First-principles data

Compound	Symmetry	Functional	ΔEf [eV/atom]
YMnO3	P63cm	RPBE	-2.54
La3CuGeSe7	P63, No. 173	PBE	-1.42